Simulation summary

With PET-MAD-S 1.6 (machine-learned potential), we obtain for Sn3PbF8 (Pm-3m) (remark: doubtful: the cell and its end members may not have kept one structure) a PbF2–SnF2 mixing energy (Fm-3m endmembers as reference) of 1.781 meV/atom.